Simulation summary

solute Co atom at the [1-10] symmetric tilt CSL boundary Σ19(331) in FCC Cu, substituting for Cu 2.3 Å from the boundary plane, one solute atom per 1.11 nm²; DFT (r2SCAN) (remark: this method missed its lab check); segregation energy relative to a substitutional site in bulk Cu (negative = favorable segregation) 0.02 eV
Pd atom at the Cu/Ta2N coincidence interface with Cu(111) parallel to Ta-terminated trigonal Ta2N(0001), one solute atom per 0.72 nm², matched at 13:9 surface cells, rotated by 13.9°, Ta2N strained by -1.2% and -1.2%; RPBE (remark: not checked against measurements; an idealized interface, with no sites tried inside the Ta2N); lowest segregation energy, referenced to a substitutional site in bulk Cu (negative values favour segregation) -0.12 eV
Pd segregant at the N-terminated Cu(111)/TiN(111) coincidence interface, one solute atom per 0.66 nm², matched at 4:3 surface cells, rotated by 30°, TiN strained by -2.4% and -2.4%; RPBE (remark: not checked against measurements; an idealized interface, with no sites tried inside the TiN); lowest segregation energy, referenced to a substitutional site in bulk Cu (negative values favour segregation) -0.03 eV
Sn at the Ta-terminated Cu(111)/B1-TaN(111) coincidence interface, substituting on the most open Cu site, one solute atom per 0.72 nm², matched at 13:9 surface cells, rotated by 13.9°, TaN strained by -2.3% and -2.3%; DFT (r2SCAN) (remark: not checked against measurements; an idealized interface, with no sites tried inside the TaN; the partner has distorted); segregation energy relative to a substitutional site in bulk Cu (negative = favorable segregation) -0.24 eV
P at the Cu/SiO2 coincidence phase boundary, (111) plane of Cu against the O-terminated (0001) plane of α-quartz SiO2, one solute atom per 0.66 nm², matched at 4:1 surface cells, rotated by 0°, SiO2 strained by 2.8% and 2.8%; RPBE (remark: not checked against measurements; an idealized interface, with no sites tried inside the SiO2); lowest segregation energy, referenced to a substitutional site in bulk Cu (negative values favour segregation) -1.03 eV
P at the coincidence interface of Cu(111) with bcc Ta(110), substituting for Cu 1.4 Å from the interface plane, one solute atom per 0.78 nm², matched at 14:10 surface cells, rotated by 10.2°, Ta strained by 3.1% and -2.7%; DFT (r2SCAN) (remark: not checked against measurements; an idealized interface, with no sites tried inside the Ta); segregation energy relative to a substitutional site in bulk Cu (negative = favorable segregation) -0.76 eV
Sn at the coincidence interface of Cu(111) with Si-terminated 3C-SiC(111), one solute atom per 0.72 nm², matched at 13:9 surface cells, rotated by 13.9°, SiC strained by -1.4% and -1.4%; RPBE (remark: not checked against measurements; an idealized interface, with no sites tried inside the SiC); lowest segregation energy, referenced to a substitutional site in bulk Cu (negative values favour segregation) -0.32 eV